Computed values

We ran DFT (PBEsol) on orthorhombic Sn5Cd2Se3Te4 in Imm2 (on the lattice of Sn5Zn2Se3Te4) and found that its near-Fermi-level density of states (DOS, window half-width ≈ 0.4 eV) is 0.208 states/eV per atom.
When monoclinic Mn7Ga2O6 in C2/m is calculated with vdW-DF-C09, the near-Fermi-level density of states (DOS, window half-width ≈ 0.4 eV) is 0.534 states/eV per atom, the spin polarization P close to the Fermi level is -6.08 % and the maximum site-projected spin moment is 3.839 Bohr magnetons.
We ran r2SCAN meta-GGA on orthorhombic TaPtGe in Pnma and found that its near-Fermi-level density of states (DOS, window half-width ≈ 0.4 eV) is 0.486 states/eV per atom, its Voigt–Reuss–Hill shear modulus is 33.92 GPa, its Young's modulus E in the Hill approximation is 96.15 GPa, its VRH Poisson's ratio is 0.417, its polycrystalline longitudinal elastic wave velocity vl is 3.920 km s⁻¹ and its speed of sound (shear waves, polycrystal) is 1.477 km s⁻¹.
We ran HSE06 hybrid DFT on triclinic Cr4SbP7 in P1 (at 5 GPa) and found that its near-Fermi-level density of states (DOS, window half-width ≈ 0.4 eV) is 0.180 states/eV per atom.
When Li3MgW2Pd18 in I4mm is calculated with N12, the near-Fermi-level density of states (DOS, window half-width ≈ 0.4 eV) is 0.803 states/eV per atom.
When tetragonal TaMoRh2 in P4/mmm (at 2.5 GPa) is calculated with DFT (PBEsol), the near-Fermi-level density of states (DOS, window half-width ≈ 0.4 eV) is 0.702 states/eV per atom.
When monoclinic CoRuNi16 in C2/m (on the lattice of CoRuCu16) is calculated with DFT (PBEsol), the near-Fermi-level density of states (DOS, window half-width ≈ 0.4 eV) is 1.487 states/eV per atom, the spin polarization P close to the Fermi level is -55.23 % and the maximum site-projected spin moment is 1.971 Bohr magnetons.
We ran DFT (PBEsol) on PdGa in Pnma and found that its near-Fermi-level density of states (DOS, window half-width ≈ 0.4 eV) is 0.347 states/eV per atom.
When MnBSbO in Pmc21 is calculated with r2SCAN meta-GGA, the near-Fermi-level density of states (DOS, window half-width ≈ 0.4 eV) is 0.271 states/eV per atom and the maximum site-projected spin moment is 3.818 Bohr magnetons.
We ran DFT-LDA on tetragonal Sr2PtAuGa12 in I4/mmm (+3% biaxial strain in the (100) plane, other dimensions held) and found that its near-Fermi-level density of states (DOS, window half-width ≈ 0.4 eV) is 0.315 states/eV per atom.
We ran HSE06 hybrid DFT on NbMoO5 in Pmma and found that its near-Fermi-level density of states (DOS, window half-width ≈ 0.4 eV) is 0.219 states/eV per atom.
When monoclinic Mg8Pt4Pd2ZnIn in P2/m is calculated with DFT (PBEsol), the near-Fermi-level density of states (DOS, window half-width ≈ 0.4 eV) is 0.314 states/eV per atom.
We ran r2SCAN meta-GGA on orthorhombic IrNi6Cu5 in Immm and found that its near-Fermi-level density of states (DOS, window half-width ≈ 0.4 eV) is 0.974 states/eV per atom, its spin polarization P close to the Fermi level is -42.22 % and its maximum site-projected spin moment is 0.645 Bohr magnetons.
When CaFe2O4-type CaV2O4 is calculated with r2SCAN meta-GGA (remark: doubtful: the average over energy may be far from the value at the Fermi level itself, and can even change the other way), the near-Fermi-level density of states (DOS, window half-width ≈ 0.4 eV) is 0.417 states/eV per atom.
When monoclinic Zr4HfTaMo2C8 in C2/m (+2% biaxial strain in the (001) plane) is calculated with BEEF-vdW, the near-Fermi-level density of states (DOS, window half-width ≈ 0.4 eV) is 0.367 states/eV per atom.
We ran HISS on monoclinic Nb3VAu2 in Pm and found that its near-Fermi-level density of states (DOS, window half-width ≈ 0.4 eV) is 0.480 states/eV per atom.
When tetragonal Ni9InSn2 in P4/mmm is calculated with r2SCAN meta-GGA, the near-Fermi-level density of states (DOS, window half-width ≈ 0.4 eV) is 0.747 states/eV per atom, the spin polarization P close to the Fermi level is -29.13 % and the maximum site-projected spin moment is 0.323 Bohr magnetons.
We ran DFT (PBEsol) on rhombohedral V3IrNi3Si5 in R3m and found that its near-Fermi-level density of states (DOS, window half-width ≈ 0.4 eV) is 0.612 states/eV per atom, its spin polarization P close to the Fermi level is 1.63 % and its maximum site-projected spin moment is 0.441 Bohr magnetons.
We ran r2SCAN+D3(BJ) on VSn4Te10 in P-3m1 (remark: doubtful: it relaxed to a cell whose proportions differ from the given one's by over 8%) and found that its near-Fermi-level density of states (DOS, window half-width ≈ 0.4 eV) is 0.516 states/eV per atom, its spin polarization P close to the Fermi level is 26.88 % and its maximum site-projected spin moment is 2.047 Bohr magnetons.
We ran HSE06 hybrid DFT on orthorhombic Cu3Mo13 in Amm2 (on the lattice of Ti3Mo13) and found that its near-Fermi-level density of states (DOS, window half-width ≈ 0.4 eV) is 0.602 states/eV per atom.
When Ta2NbW5 in Cmmm is calculated with optPBE-vdW, the near-Fermi-level density of states (DOS, window half-width ≈ 0.4 eV) is 0.556 states/eV per atom.
When tetragonal RhCo2Fe9 in P4/mmm is calculated with r2SCAN meta-GGA, the near-Fermi-level density of states (DOS, window half-width ≈ 0.4 eV) is 1.598 states/eV per atom.
When tetragonal Zr8Fe2InGa5 in I4/mmm is calculated with r2SCAN meta-GGA, the near-Fermi-level density of states (DOS, window half-width ≈ 0.4 eV) is 0.632 states/eV per atom.
When tetragonal KV2S2O in P4/mmm (+1.6% biaxial strain in the (001) plane) is calculated with DFT-LDA, the near-Fermi-level density of states (DOS, window half-width ≈ 0.4 eV) is 0.383 states/eV per atom.
We ran TM on V3Te in I-42m and found that its near-Fermi-level density of states (DOS, window half-width ≈ 0.4 eV) is 1.016 states/eV per atom.
When monoclinic LaYRh2In4 in C2/m (at 1.5 GPa) is calculated with optB88-vdW, the near-Fermi-level density of states (DOS, window half-width ≈ 0.4 eV) is 0.512 states/eV per atom.
When hexagonal Hf4AlC3 in P63/mmc (on the lattice of Hf4InC3) is calculated with LDA (VWN), the near-Fermi-level density of states (DOS, window half-width ≈ 0.4 eV) is 0.235 states/eV per atom.
We ran r2SCAN meta-GGA on tetragonal Fe5B2Si in I4/mcm (at 3 GPa) and found that its near-Fermi-level density of states (DOS, window half-width ≈ 0.4 eV) is 0.566 states/eV per atom, its spin polarization P close to the Fermi level is -39.26 % and its maximum site-projected spin moment is 2.462 Bohr magnetons.
We ran DFT (PBEsol) on tetragonal MnPd5As in P4/mmm (-3% biaxial strain in the (001) plane) (remark: not the ground state) and found that its near-Fermi-level density of states (DOS, window half-width ≈ 0.4 eV) is 0.431 states/eV per atom, its maximum site-projected spin moment is 3.934 Bohr magnetons, its strain-induced change in total energy is 21.36 meV/atom and its average in-plane normal stress (+ tensile, − compressive) is -7.450 GPa.
When monoclinic In5BP6 in C2/m (at 5 GPa) is calculated with DFT (PBEsol), the near-Fermi-level density of states (DOS, window half-width ≈ 0.4 eV) is 0.336 states/eV per atom.
When CuSn2Sb3 in Cm (+0.5% biaxial strain in the (001) plane) is calculated with DFT (PBEsol), the near-Fermi-level density of states (DOS, window half-width ≈ 0.4 eV) is 0.233 states/eV per atom, the strain-induced change in total energy is 0.404 meV/atom and the average in-plane normal stress (+ tensile, − compressive) is 0.458 GPa.
We ran DFT-LDA on VSiC2 in P3m1 (+1% uniaxial strain along [11-20], other dimensions held) and found that its near-Fermi-level density of states (DOS, window half-width ≈ 0.4 eV) is 0.403 states/eV per atom.